Relaxed structures from a DFT study of As on Si's site at the threading edge (a-type) dislocation in SiC (P63mc)

They can include metastable forms and reference structures, such as a clean host or a free molecule. Learned potentials proposed many of the starting structures, and made any amorphous part.

The defect in the perfect supercell (AsC240Si239, net moment 1 μB), relaxed in r2SCAN:
480
Lattice="15.3883 -15.992 0 15.3883 15.992 0 0 0 10.0766" pbc="T T T"
Si 13.842 -13.294 0.005
Si 16.932 -13.295 0.004
As 0 0 0.001
Si 3.106 -0.011 0.004
Si 27.669 -0.009 0.005
Si 4.62 2.668 -0.001
Si 26.156 2.67 0
Si 15.389 10.655 -0.001
Si 13.826 13.305 0.004
Si 16.95 13.305 0.004
C 13.849 -13.324 1.888
C 16.928 -13.324 1.888
C 12.31 -10.658 1.887
C 15.389 -10.658 1.887
C 18.467 -10.659 1.886
C 7.695 -7.996 1.887
C 10.772 -7.994 1.887
C 13.849 -7.994 1.887
C 16.927 -7.994 1.887
C 20.005 -7.995 1.887
C 6.157 -5.331 1.887
C 9.234 -5.33 1.887
C 12.311 -5.329 1.887
C 15.389 -5.329 1.887
C 18.467 -5.33 1.887
C 21.544 -5.33 1.887
C 24.622 -5.331 1.887
C 4.618 -2.666 1.887
C 7.695 -2.665 1.887
C 10.772 -2.665 1.887
C 13.85 -2.665 1.887
C 16.927 -2.664 1.887
C 20.005 -2.665 1.887
C 23.083 -2.665 1.887
C 26.16 -2.666 1.887
C 0.002 0.001 1.933
C 3.08 0 1.888
C 6.157 0 1.886
C 9.234 0.001 1.887
C 12.311 0 1.887
C 15.389 0 1.887
C 18.466 0.001 1.887
C 21.544 0 1.887
C 24.621 0.001 1.887
C 27.699 0.001 1.888
C 4.617 2.666 1.887
C 7.694 2.666 1.887
C 10.772 2.665 1.887
C 13.85 2.665 1.887
C 16.927 2.665 1.887
C 20.005 2.666 1.887
C 23.083 2.666 1.887
C 26.16 2.667 1.888
C 6.156 5.331 1.887
C 9.234 5.33 1.887
C 12.311 5.33 1.887
C 15.389 5.33 1.887
C 18.467 5.33 1.887
C 21.545 5.331 1.887
C 24.622 5.332 1.887
C 7.694 7.996 1.887
C 10.772 7.995 1.887
C 13.85 7.995 1.887
C 16.928 7.995 1.887
C 20.006 7.995 1.887
C 12.312 10.66 1.887
C 15.39 10.66 1.887
C 18.468 10.659 1.887
C 13.85 13.325 1.888
C 16.929 13.324 1.888
Si 15.388 -14.188 2.534
Si 13.848 -11.54 2.52
Si 16.929 -11.54 2.52
Si 9.233 -8.883 2.518
Si 12.31 -8.88 2.519
Si 15.388 -8.879 2.519
Si 18.467 -8.881 2.519
Si 21.544 -8.884 2.518
Si 7.696 -6.219 2.518
Si 10.772 -6.217 2.518
Si 13.85 -6.216 2.518
Si 16.927 -6.216 2.518
Si 20.005 -6.217 2.518
Si 23.082 -6.219 2.518
Si 6.159 -3.557 2.518
Si 9.234 -3.554 2.518
Si 12.311 -3.553 2.518
Si 15.388 -3.552 2.518
Si 18.466 -3.553 2.518
Si 21.543 -3.554 2.519
Si 24.618 -3.556 2.519
Si 1.563 -0.902 2.533
Si 4.625 -0.891 2.52
Si 7.697 -0.889 2.518
Si 10.773 -0.888 2.518
Si 13.85 -0.888 2.518
Si 16.927 -0.888 2.518
Si 20.004 -0.888 2.518
Si 23.08 -0.888 2.519
Si 26.152 -0.891 2.52
Si 29.216 -0.901 2.535
Si 3.083 1.78 2.521
Si 6.158 1.777 2.519
Si 9.234 1.777 2.518
Si 12.311 1.777 2.518
Si 15.389 1.777 2.518
Si 18.466 1.777 2.518
Si 21.543 1.777 2.519
Si 24.619 1.778 2.519
Si 27.694 1.781 2.521
Si 4.618 4.445 2.518
Si 7.695 4.443 2.518
Si 10.772 4.442 2.518
Si 13.85 4.442 2.518
Si 16.928 4.441 2.518
Si 20.005 4.442 2.518
Si 23.082 4.443 2.518
Si 26.159 4.446 2.519
Si 9.233 7.107 2.518
Si 12.311 7.106 2.518
Si 15.389 7.105 2.518
Si 18.467 7.105 2.518
Si 21.544 7.107 2.518
Si 10.771 9.77 2.519
Si 13.849 9.769 2.519
Si 16.929 9.769 2.519
Si 20.008 9.77 2.518
Si 12.304 12.432 2.521
Si 15.389 12.431 2.521
Si 18.473 12.431 2.52
C 15.387 -14.216 4.418
C 13.848 -11.547 4.412
C 16.927 -11.548 4.413
C 9.233 -8.885 4.413
C 12.31 -8.883 4.413
C 15.388 -8.883 4.413
C 18.465 -8.884 4.413
C 21.543 -8.885 4.413
C 7.694 -6.22 4.413
C 10.771 -6.219 4.412
C 13.849 -6.218 4.413
C 16.927 -6.218 4.413
C 20.004 -6.219 4.413
C 23.081 -6.22 4.413
C 6.156 -3.555 4.412
C 9.233 -3.554 4.413
C 12.31 -3.554 4.413
C 15.388 -3.553 4.413
C 18.466 -3.554 4.413
C 21.543 -3.554 4.413
C 24.62 -3.555 4.413
C 1.538 -0.89 4.417
C 4.617 -0.89 4.412
C 7.694 -0.889 4.412
C 10.771 -0.889 4.412
C 13.849 -0.888 4.412
C 16.927 -0.888 4.413
C 20.004 -0.889 4.413
C 23.081 -0.889 4.413
C 26.157 -0.89 4.412
C 29.236 -0.89 4.418
C 3.077 1.776 4.413
C 6.155 1.776 4.412
C 9.232 1.776 4.412
C 12.31 1.776 4.413
C 15.388 1.776 4.413
C 18.466 1.776 4.413
C 21.543 1.776 4.413
C 24.621 1.776 4.413
C 27.698 1.776 4.414
C 4.615 4.442 4.412
C 7.693 4.442 4.412
C 10.771 4.441 4.412
C 13.849 4.441 4.413
C 16.927 4.441 4.413
C 20.005 4.441 4.413
C 23.082 4.442 4.413
C 26.16 4.442 4.413
C 9.232 7.106 4.413
C 12.31 7.106 4.413
C 15.388 7.106 4.413
C 18.466 7.106 4.413
C 21.544 7.106 4.413
C 10.771 9.771 4.413
C 13.848 9.771 4.413
C 16.927 9.771 4.413
C 20.005 9.771 4.412
C 12.308 12.435 4.413
C 15.388 12.436 4.413
C 18.467 12.435 4.412
Si 13.846 -13.319 5.037
Si 16.929 -13.32 5.037
Si 12.308 -10.658 5.037
Si 15.387 -10.659 5.038
Si 18.468 -10.659 5.037
Si 7.694 -7.996 5.037
Si 10.771 -7.994 5.037
Si 13.848 -7.993 5.037
Si 16.927 -7.993 5.037
Si 20.005 -7.995 5.037
Si 6.156 -5.333 5.037
Si 9.233 -5.331 5.037
Si 12.31 -5.33 5.037
Si 15.388 -5.33 5.037
Si 18.466 -5.33 5.037
Si 21.543 -5.331 5.037
Si 24.62 -5.333 5.037
Si 4.618 -2.668 5.037
Si 7.696 -2.666 5.037
Si 10.772 -2.665 5.037
Si 13.849 -2.665 5.037
Si 16.927 -2.665 5.037
Si 20.004 -2.665 5.037
Si 23.08 -2.666 5.037
Si 26.158 -2.667 5.038
Si -0.001 -0.002 5.036
Si 3.083 -0.003 5.036
Si 6.158 -0.001 5.037
Si 9.234 -0.001 5.037
Si 12.311 0 5.037
Si 15.388 0 5.037
Si 18.465 0 5.037
Si 21.542 -0.001 5.037
Si 24.617 0 5.037
Si 27.691 -0.003 5.037
Si 4.62 2.667 5.036
Si 7.695 2.666 5.037
Si 10.772 2.665 5.037
Si 13.849 2.665 5.037
Si 16.927 2.665 5.037
Si 20.004 2.665 5.037
Si 23.081 2.666 5.037
Si 26.156 2.668 5.037
Si 6.156 5.331 5.037
Si 9.233 5.33 5.037
Si 12.31 5.329 5.037
Si 15.388 5.328 5.037
Si 18.466 5.329 5.037
Si 21.543 5.33 5.037
Si 24.619 5.331 5.037
Si 7.694 7.996 5.037
Si 10.771 7.994 5.037
Si 13.85 7.993 5.037
Si 16.927 7.993 5.037
Si 20.006 7.994 5.037
Si 12.309 10.656 5.037
Si 15.388 10.655 5.037
Si 18.467 10.656 5.037
Si 13.845 13.32 5.037
Si 16.931 13.32 5.036
C 13.849 -13.322 6.924
C 16.929 -13.323 6.924
C 12.31 -10.659 6.926
C 15.388 -10.658 6.926
C 18.466 -10.66 6.926
C 7.695 -7.997 6.925
C 10.772 -7.995 6.925
C 13.85 -7.994 6.925
C 16.928 -7.994 6.925
C 20.006 -7.995 6.925
C 6.156 -5.332 6.925
C 9.233 -5.33 6.925
C 12.311 -5.33 6.925
C 15.388 -5.33 6.926
C 18.466 -5.33 6.925
C 21.544 -5.33 6.926
C 24.621 -5.331 6.925
C 4.619 -2.668 6.925
C 7.695 -2.666 6.925
C 10.773 -2.665 6.925
C 13.85 -2.665 6.925
C 16.928 -2.665 6.925
C 20.005 -2.665 6.926
C 23.083 -2.666 6.925
C 26.16 -2.667 6.926
C 0 0 6.935
C 3.081 -0.001 6.924
C 6.155 0 6.925
C 9.233 0 6.925
C 12.311 0 6.925
C 15.388 0 6.925
C 18.466 0 6.926
C 21.544 0 6.926
C 24.622 0 6.926
C 27.696 -0.001 6.924
C 4.618 2.666 6.925
C 7.695 2.665 6.925
C 10.772 2.665 6.925
C 13.85 2.664 6.925
C 16.928 2.665 6.925
C 20.006 2.665 6.925
C 23.083 2.665 6.926
C 26.16 2.666 6.926
C 6.155 5.331 6.925
C 9.233 5.33 6.925
C 12.311 5.33 6.925
C 15.389 5.33 6.925
C 18.466 5.33 6.925
C 21.544 5.33 6.926
C 24.621 5.332 6.926
C 7.695 7.996 6.925
C 10.772 7.994 6.925
C 13.85 7.994 6.925
C 16.928 7.994 6.925
C 20.006 7.994 6.925
C 12.311 10.659 6.926
C 15.389 10.659 6.925
C 18.467 10.659 6.926
C 13.848 13.322 6.924
C 16.931 13.323 6.923
Si 15.389 -12.433 7.548
Si 3.083 -1.781 7.548
Si 27.696 -1.78 7.548
Si 1.551 0.897 7.529
Si 29.226 0.898 7.531
Si 15.389 14.198 7.528
Si 12.307 -12.436 7.554
Si 18.47 -12.436 7.553
Si 10.77 -9.769 7.557
Si 13.849 -9.768 7.556
Si 16.927 -9.768 7.556
Si 20.007 -9.769 7.556
Si 9.233 -7.108 7.556
Si 12.31 -7.106 7.555
Si 15.389 -7.106 7.556
Si 18.467 -7.106 7.555
Si 21.544 -7.108 7.556
Si 4.619 -4.444 7.556
Si 7.694 -4.442 7.556
Si 10.772 -4.441 7.556
Si 13.849 -4.441 7.557
Si 16.928 -4.441 7.556
Si 20.005 -4.441 7.557
Si 23.083 -4.442 7.556
Si 26.158 -4.444 7.556
Si 6.158 -1.779 7.555
Si 9.235 -1.777 7.555
Si 12.311 -1.777 7.556
Si 15.389 -1.777 7.556
Si 18.466 -1.777 7.556
Si 21.543 -1.777 7.555
Si 24.619 -1.779 7.556
Si 4.619 0.892 7.554
Si 7.697 0.889 7.556
Si 10.772 0.889 7.556
Si 13.85 0.888 7.556
Si 16.927 0.888 7.557
Si 20.005 0.889 7.557
Si 23.08 0.89 7.556
Si 26.158 0.892 7.555
Si 6.158 3.555 7.554
Si 9.234 3.553 7.556
Si 12.311 3.552 7.555
Si 15.389 3.552 7.556
Si 18.466 3.552 7.556
Si 21.543 3.553 7.556
Si 24.619 3.555 7.555
Si 7.695 6.22 7.556
Si 10.772 6.218 7.556
Si 13.849 6.217 7.557
Si 16.928 6.217 7.557
Si 20.005 6.218 7.557
Si 23.082 6.22 7.557
Si 9.233 8.883 7.555
Si 12.31 8.88 7.556
Si 15.389 8.879 7.554
Si 18.467 8.88 7.555
Si 21.544 8.882 7.555
Si 13.851 11.545 7.554
Si 16.927 11.545 7.555
C 15.387 -12.434 9.449
C 18.468 -12.434 9.449
C 3.079 -1.779 9.448
C 27.698 -1.777 9.449
C 1.574 0.91 9.437
C 4.619 0.89 9.45
C 29.201 0.912 9.438
C 6.155 3.554 9.45
C 15.389 14.172 9.437
C 12.307 -12.433 9.45
C 10.77 -9.77 9.451
C 13.848 -9.77 9.451
C 16.927 -9.77 9.451
C 20.006 -9.771 9.45
C 9.232 -7.106 9.451
C 12.31 -7.106 9.45
C 15.388 -7.106 9.451
C 18.466 -7.106 9.45
C 21.544 -7.107 9.451
C 4.617 -4.444 9.451
C 7.694 -4.442 9.451
C 10.771 -4.441 9.451
C 13.849 -4.441 9.451
C 16.927 -4.441 9.451
C 20.005 -4.441 9.451
C 23.083 -4.442 9.451
C 26.16 -4.443 9.451
C 6.156 -1.777 9.45
C 9.233 -1.777 9.45
C 12.31 -1.776 9.451
C 15.388 -1.776 9.451
C 18.466 -1.776 9.451
C 21.544 -1.776 9.451
C 24.621 -1.776 9.451
C 7.695 0.889 9.45
C 10.772 0.888 9.451
C 13.85 0.888 9.451
C 16.927 0.888 9.451
C 20.005 0.889 9.451
C 23.081 0.889 9.451
C 26.156 0.891 9.451
C 9.233 3.554 9.45
C 12.31 3.553 9.45
C 15.388 3.553 9.451
C 18.466 3.553 9.451
C 21.544 3.554 9.451
C 24.621 3.555 9.45
C 7.694 6.219 9.451
C 10.772 6.218 9.451
C 13.85 6.218 9.451
C 16.927 6.218 9.451
C 20.005 6.218 9.451
C 23.082 6.219 9.451
C 9.233 8.884 9.45
C 12.31 8.882 9.45
C 15.388 8.883 9.45
C 18.466 8.881 9.45
C 21.544 8.884 9.45
C 13.849 11.545 9.45
C 16.929 11.544 9.45
Si 12.307 -10.652 10.075
Si 15.387 -10.65 10.075
Si 18.468 -10.653 10.075
Si 7.694 -7.996 10.075
Si 10.771 -7.993 10.075
Si 13.849 -7.991 10.075
Si 16.927 -7.992 10.075
Si 20.005 -7.993 10.075
Si 6.157 -5.333 10.075
Si 9.234 -5.33 10.075
Si 12.31 -5.329 10.075
Si 15.388 -5.328 10.075
Si 18.466 -5.329 10.075
Si 21.543 -5.33 10.075
Si 24.619 -5.332 10.075
Si 4.624 -2.671 10.074
Si 7.696 -2.666 10.075
Si 10.772 -2.665 10.075
Si 13.85 -2.664 10.075
Si 16.927 -2.664 10.075
Si 20.004 -2.665 10.075
Si 23.08 -2.666 10.075
Si 26.153 -2.67 10.075
Si 6.163 -0.002 10.075
Si 9.235 0 10.074
Si 12.311 0 10.075
Si 15.388 0 10.075
Si 18.466 0 10.075
Si 21.542 0 10.075
Si 24.614 0 10.075
Si 7.696 2.666 10.074
Si 10.772 2.665 10.075
Si 13.85 2.665 10.075
Si 16.927 2.665 10.075
Si 20.004 2.665 10.075
Si 23.081 2.666 10.075
Si 6.156 5.332 10.074
Si 9.233 5.33 10.075
Si 12.311 5.329 10.075
Si 15.389 5.329 10.075
Si 18.466 5.329 10.075
Si 21.544 5.33 10.075
Si 24.62 5.333 10.075
Si 7.694 7.996 10.075
Si 10.771 7.994 10.075
Si 13.849 7.993 10.075
Si 16.928 7.993 10.075
Si 20.006 7.994 10.075
Si 12.307 10.655 10.075
Si 18.472 10.654 10.075

The defect in the perfect supercell (AsC240Si239, net moment 1 μB), relaxed in r2SCAN:
480
Lattice="15.3883 -15.992 0 15.3883 15.992 0 0 0 10.0766" pbc="T T T"
Si 13.843 -13.322 0.002
Si 16.926 -13.296 0.01
Si 12.308 -10.657 -0.001
Si 15.386 -10.65 0
Si 18.467 -10.65 0
Si 4.621 -2.671 -0.001
Si 3.099 -0.013 0.01
Si 27.689 -0.002 0
Si 30.75 -0.013 0.011
Si 4.621 2.671 0.002
Si 26.156 2.667 -0.001
Si 13.841 13.32 0
Si 16.925 13.32 0.002
C 13.849 -13.326 1.889
C 16.928 -13.325 1.889
C 12.311 -10.661 1.888
C 15.388 -10.659 1.888
C 18.467 -10.659 1.888
C 7.695 -7.996 1.887
C 10.772 -7.996 1.887
C 13.85 -7.995 1.887
C 16.928 -7.994 1.887
C 20.006 -7.994 1.887
C 6.155 -5.332 1.887
C 9.233 -5.331 1.887
C 12.31 -5.33 1.887
C 15.388 -5.329 1.888
C 18.466 -5.329 1.888
C 21.544 -5.33 1.888
C 24.621 -5.331 1.887
C 4.617 -2.667 1.886
C 7.695 -2.666 1.886
C 10.772 -2.665 1.887
C 13.85 -2.665 1.887
C 16.927 -2.664 1.887
C 20.005 -2.665 1.887
C 23.083 -2.665 1.888
C 26.16 -2.666 1.887
C 0 0 1.89
C 3.078 0 1.889
C 6.156 0 1.886
C 9.233 0 1.887
C 12.31 0 1.887
C 15.388 0 1.887
C 18.466 0 1.887
C 21.544 0 1.888
C 24.621 0 1.888
C 27.698 0 1.888
C 4.618 2.667 1.887
C 7.695 2.666 1.887
C 10.772 2.665 1.887
C 13.85 2.665 1.887
C 16.927 2.665 1.887
C 20.005 2.665 1.887
C 23.083 2.665 1.887
C 26.161 2.666 1.888
C 6.156 5.332 1.887
C 9.233 5.331 1.887
C 12.31 5.33 1.887
C 15.388 5.33 1.887
C 18.466 5.33 1.887
C 21.544 5.33 1.887
C 24.622 5.331 1.888
C 7.695 7.997 1.887
C 10.772 7.995 1.887
C 13.85 7.995 1.887
C 16.927 7.995 1.887
C 20.005 7.995 1.887
C 12.31 10.66 1.887
C 15.388 10.66 1.887
C 18.466 10.66 1.887
C 13.849 13.325 1.887
C 16.927 13.324 1.887
Si 15.385 -14.212 2.515
Si 13.848 -11.546 2.52
Si 16.928 -11.54 2.517
Si 9.233 -8.884 2.519
Si 12.31 -8.882 2.519
Si 15.389 -8.879 2.519
Si 18.468 -8.878 2.519
Si 21.545 -8.882 2.519
Si 7.695 -6.221 2.518
Si 10.772 -6.219 2.519
Si 13.85 -6.217 2.519
Si 16.928 -6.216 2.519
Si 20.006 -6.216 2.519
Si 23.082 -6.219 2.519
Si 6.159 -3.557 2.518
Si 9.235 -3.554 2.518
Si 12.312 -3.553 2.519
Si 15.389 -3.552 2.519
Si 18.466 -3.552 2.519
Si 21.543 -3.553 2.519
Si 24.62 -3.555 2.519
Si 1.539 -0.896 2.515
Si 4.624 -0.894 2.516
Si 7.698 -0.89 2.518
Si 10.773 -0.889 2.518
Si 13.85 -0.888 2.519
Si 16.927 -0.888 2.519
Si 20.005 -0.888 2.519
Si 23.081 -0.889 2.519
Si 26.156 -0.891 2.519
Si 29.23 -0.894 2.517
Si 3.084 1.78 2.514
Si 6.16 1.778 2.518
Si 9.235 1.777 2.518
Si 12.312 1.777 2.518
Si 15.389 1.777 2.519
Si 18.466 1.777 2.519
Si 21.543 1.777 2.519
Si 24.62 1.777 2.519
Si 27.696 1.777 2.519
Si 4.62 4.446 2.519
Si 7.696 4.443 2.519
Si 10.773 4.442 2.519
Si 13.85 4.441 2.519
Si 16.927 4.441 2.519
Si 20.005 4.441 2.519
Si 23.082 4.442 2.519
Si 26.159 4.443 2.519
Si 9.233 7.108 2.519
Si 12.31 7.106 2.519
Si 15.388 7.106 2.519
Si 18.466 7.106 2.518
Si 21.544 7.106 2.518
Si 10.771 9.771 2.519
Si 13.848 9.769 2.519
Si 16.927 9.769 2.519
Si 20.006 9.77 2.518
Si 12.307 12.434 2.519
Si 15.387 12.433 2.519
Si 18.468 12.433 2.518
C 15.39 -14.216 4.413
C 13.851 -11.551 4.414
C 16.929 -11.546 4.413
C 9.234 -8.885 4.413
C 12.312 -8.884 4.413
C 15.39 -8.883 4.413
C 18.468 -8.883 4.413
C 21.545 -8.884 4.413
C 7.695 -6.221 4.413
C 10.773 -6.22 4.413
C 13.851 -6.219 4.413
C 16.928 -6.219 4.414
C 20.006 -6.219 4.414
C 23.083 -6.22 4.413
C 6.157 -3.556 4.412
C 9.234 -3.555 4.412
C 12.311 -3.554 4.413
C 15.389 -3.553 4.413
C 18.467 -3.553 4.413
C 21.544 -3.554 4.413
C 24.622 -3.555 4.413
C 1.54 -0.893 4.412
C 4.621 -0.893 4.411
C 7.695 -0.89 4.412
C 10.772 -0.889 4.412
C 13.85 -0.889 4.413
C 16.928 -0.889 4.413
C 20.006 -0.889 4.413
C 23.083 -0.889 4.414
C 26.161 -0.891 4.413
C 29.236 -0.893 4.413
C 3.08 1.777 4.411
C 6.157 1.776 4.412
C 9.234 1.776 4.412
C 12.311 1.776 4.412
C 15.389 1.776 4.413
C 18.467 1.776 4.413
C 21.545 1.776 4.413
C 24.622 1.776 4.413
C 27.701 1.776 4.414
C 4.618 4.442 4.413
C 7.695 4.441 4.413
C 10.772 4.441 4.413
C 13.85 4.441 4.413
C 16.928 4.441 4.413
C 20.006 4.441 4.413
C 23.084 4.441 4.413
C 26.162 4.441 4.414
C 9.233 7.107 4.413
C 12.311 7.106 4.413
C 15.389 7.106 4.413
C 18.467 7.106 4.413
C 21.544 7.106 4.413
C 10.772 9.771 4.413
C 13.85 9.77 4.413
C 16.928 9.77 4.413
C 20.006 9.771 4.412
C 12.31 12.435 4.413
C 15.389 12.435 4.413
C 18.467 12.436 4.412
Si 13.846 -13.326 5.036
Si 16.93 -13.321 5.007
Si 12.31 -10.659 5.038
Si 15.387 -10.655 5.036
Si 18.472 -10.655 5.036
Si 7.695 -7.998 5.037
Si 10.772 -7.996 5.037
Si 13.849 -7.995 5.038
Si 16.929 -7.994 5.038
Si 20.008 -7.994 5.038
Si 6.157 -5.334 5.037
Si 9.234 -5.331 5.037
Si 12.311 -5.33 5.037
Si 15.389 -5.329 5.038
Si 18.467 -5.329 5.038
Si 21.545 -5.329 5.038
Si 24.622 -5.332 5.038
Si 4.619 -2.674 5.034
Si 7.696 -2.668 5.036
Si 10.773 -2.666 5.037
Si 13.85 -2.665 5.037
Si 16.928 -2.665 5.038
Si 20.006 -2.665 5.038
Si 23.082 -2.666 5.038
Si 26.159 -2.669 5.038
Si 3.085 -0.004 5.006
Si 6.162 0.001 5.035
Si 9.236 0 5.037
Si 12.312 0 5.037
Si 15.389 0 5.037
Si 18.467 0 5.038
Si 21.544 0 5.038
Si 24.62 0 5.038
Si 27.694 0 5.036
Si 4.624 2.668 5.035
Si 7.698 2.666 5.037
Si 10.774 2.665 5.037
Si 13.85 2.664 5.037
Si 16.928 2.664 5.037
Si 20.005 2.664 5.037
Si 23.082 2.664 5.038
Si 26.158 2.665 5.038
Si 6.159 5.334 5.038
Si 9.235 5.331 5.037
Si 12.311 5.33 5.037
Si 15.389 5.329 5.037
Si 18.466 5.329 5.037
Si 21.544 5.33 5.037
Si 24.621 5.331 5.038
Si 7.696 7.996 5.038
Si 10.772 7.994 5.038
Si 13.85 7.992 5.037
Si 16.927 7.992 5.037
Si 20.005 7.993 5.037
Si 12.31 10.657 5.038
Si 15.388 10.656 5.038
Si 18.467 10.656 5.037
Si 13.848 13.317 5.036
Si 16.928 13.316 5.035
Si 15.384 15.987 5.007
C 13.851 -13.327 6.927
C 16.931 -13.282 6.911
C 12.312 -10.661 6.926
C 15.39 -10.656 6.924
C 18.469 -10.654 6.924
C 7.695 -7.997 6.925
C 10.773 -7.996 6.926
C 13.851 -7.994 6.926
C 16.929 -7.993 6.926
C 20.007 -7.992 6.926
C 6.157 -5.333 6.925
C 9.234 -5.331 6.925
C 12.311 -5.33 6.926
C 15.389 -5.329 6.926
C 18.467 -5.329 6.926
C 21.545 -5.329 6.926
C 24.622 -5.332 6.926
C 4.619 -2.668 6.923
C 7.694 -2.666 6.925
C 10.772 -2.665 6.925
C 13.85 -2.665 6.926
C 16.928 -2.665 6.926
C 20.006 -2.665 6.926
C 23.083 -2.665 6.926
C 26.16 -2.667 6.926
C 3.114 -0.022 6.91
C 6.159 -0.002 6.923
C 9.234 -0.001 6.925
C 12.311 -0.001 6.925
C 15.389 0 6.926
C 18.467 0 6.926
C 21.544 0 6.926
C 24.621 -0.002 6.926
C 27.697 -0.004 6.924
C 30.741 -0.026 6.911
C 4.618 2.667 6.926
C 7.695 2.665 6.925
C 10.772 2.665 6.925
C 13.85 2.664 6.926
C 16.928 2.665 6.926
C 20.006 2.665 6.926
C 23.084 2.665 6.926
C 26.161 2.665 6.926
C 6.157 5.332 6.926
C 9.234 5.33 6.925
C 12.311 5.329 6.926
C 15.389 5.329 6.926
C 18.466 5.329 6.926
C 21.545 5.33 6.926
C 24.622 5.33 6.926
C 7.695 7.997 6.926
C 10.772 7.994 6.926
C 13.849 7.994 6.926
C 16.927 7.994 6.925
C 20.005 7.994 6.925
C 12.309 10.657 6.926
C 15.388 10.657 6.926
C 18.467 10.658 6.925
C 13.846 13.321 6.924
C 16.927 13.323 6.926
As 1.538 0.885 7.546
Si 12.305 -12.433 7.559
Si 15.368 -12.414 7.564
Si 18.49 -12.413 7.563
Si 10.77 -9.772 7.556
Si 13.847 -9.767 7.555
Si 16.929 -9.766 7.556
Si 20.011 -9.766 7.555
Si 9.233 -7.107 7.557
Si 12.31 -7.104 7.557
Si 15.389 -7.103 7.557
Si 18.468 -7.103 7.557
Si 21.546 -7.104 7.557
Si 4.618 -4.451 7.554
Si 7.695 -4.445 7.555
Si 10.772 -4.442 7.555
Si 13.85 -4.442 7.556
Si 16.928 -4.441 7.556
Si 20.006 -4.441 7.556
Si 23.083 -4.442 7.556
Si 26.159 -4.446 7.556
Si 3.082 -1.806 7.563
Si 6.159 -1.779 7.557
Si 9.234 -1.777 7.556
Si 12.311 -1.776 7.556
Si 15.389 -1.776 7.557
Si 18.466 -1.776 7.557
Si 21.544 -1.776 7.557
Si 24.62 -1.778 7.557
Si 27.695 -1.781 7.558
Si 4.645 0.898 7.56
Si 7.701 0.889 7.554
Si 10.774 0.888 7.555
Si 13.85 0.888 7.556
Si 16.927 0.888 7.556
Si 20.005 0.888 7.556
Si 23.081 0.888 7.556
Si 26.154 0.888 7.555
Si 29.209 0.895 7.562
Si 6.163 3.561 7.557
Si 9.235 3.556 7.556
Si 12.311 3.554 7.556
Si 15.388 3.553 7.556
Si 18.466 3.553 7.556
Si 21.543 3.554 7.557
Si 24.62 3.555 7.557
Si 7.697 6.221 7.555
Si 10.773 6.218 7.555
Si 13.849 6.216 7.555
Si 16.927 6.216 7.555
Si 20.005 6.217 7.556
Si 23.082 6.218 7.556
Si 9.234 8.885 7.556
Si 12.31 8.881 7.556
Si 15.388 8.88 7.556
Si 18.466 8.881 7.556
Si 21.544 8.883 7.556
Si 13.846 11.539 7.555
Si 16.926 11.538 7.555
Si 15.381 14.183 7.563
C 4.615 -4.443 9.45
C 7.693 0.89 9.45
C 12.309 -12.436 9.452
C 15.385 -12.434 9.452
C 18.466 -12.434 9.452
C 10.771 -9.771 9.451
C 13.848 -9.77 9.45
C 16.926 -9.769 9.451
C 20.004 -9.769 9.45
C 9.232 -7.107 9.451
C 12.309 -7.106 9.451
C 15.387 -7.105 9.452
C 18.465 -7.105 9.452
C 21.543 -7.105 9.451
C 7.693 -4.442 9.45
C 10.77 -4.441 9.451
C 13.848 -4.441 9.451
C 16.926 -4.44 9.451
C 20.004 -4.44 9.451
C 23.082 -4.441 9.451
C 26.159 -4.442 9.451
C 3.075 -1.778 9.451
C 6.154 -1.776 9.451
C 9.232 -1.776 9.451
C 12.309 -1.776 9.451
C 15.387 -1.776 9.451
C 18.465 -1.776 9.451
C 21.543 -1.776 9.452
C 24.62 -1.776 9.452
C 27.697 -1.777 9.452
C 1.535 0.891 9.487
C 4.615 0.892 9.45
C 10.771 0.889 9.45
C 13.848 0.889 9.451
C 16.926 0.889 9.451
C 20.004 0.889 9.451
C 23.081 0.889 9.451
C 26.158 0.89 9.451
C 29.234 0.891 9.451
C 6.154 3.556 9.451
C 9.232 3.555 9.451
C 12.309 3.554 9.451
C 15.387 3.554 9.451
C 18.465 3.554 9.451
C 21.543 3.554 9.451
C 24.62 3.555 9.452
C 7.693 6.221 9.451
C 10.771 6.219 9.451
C 13.848 6.219 9.451
C 16.926 6.219 9.451
C 20.004 6.219 9.451
C 23.082 6.22 9.451
C 9.232 8.885 9.451
C 12.309 8.884 9.451
C 15.387 8.884 9.451
C 18.465 8.884 9.451
C 21.543 8.884 9.451
C 13.847 11.549 9.45
C 16.925 11.549 9.45
C 15.385 14.213 9.452
Si 7.694 -7.996 10.075
Si 10.771 -7.994 10.075
Si 13.848 -7.991 10.075
Si 16.927 -7.989 10.075
Si 20.005 -7.991 10.075
Si 6.156 -5.333 10.074
Si 9.233 -5.33 10.075
Si 12.31 -5.328 10.075
Si 15.388 -5.327 10.075
Si 18.465 -5.327 10.075
Si 21.543 -5.328 10.075
Si 24.619 -5.331 10.075
Si 7.696 -2.667 10.074
Si 10.772 -2.665 10.075
Si 13.849 -2.664 10.075
Si 16.927 -2.663 10.075
Si 20.004 -2.664 10.075
Si 23.08 -2.665 10.075
Si 26.156 -2.667 10.075
Si 6.162 -0.001 10.075
Si 9.235 0 10.074
Si 12.311 0.001 10.075
Si 15.388 0.001 10.075
Si 18.465 0.001 10.075
Si 21.542 0.001 10.075
Si 24.617 0 10.075
Si 7.696 2.667 10.075
Si 10.772 2.666 10.075
Si 13.849 2.665 10.075
Si 16.926 2.665 10.075
Si 20.004 2.666 10.075
Si 23.081 2.666 10.075
Si 6.156 5.335 10.075
Si 9.233 5.332 10.075
Si 12.31 5.33 10.075
Si 15.387 5.33 10.075
Si 18.465 5.33 10.075
Si 21.543 5.331 10.075
Si 24.62 5.332 10.075
Si 7.694 7.998 10.075
Si 10.77 7.996 10.075
Si 13.848 7.994 10.075
Si 16.926 7.994 10.075
Si 20.004 7.995 10.075
Si 12.307 10.659 10.075
Si 15.385 10.658 10.075
Si 18.465 10.658 10.075
